Computed values

We ran r2SCAN on ScTiN2 (space group P4/nmm) and found that its magnetization M is 0.00 μ_B/atom.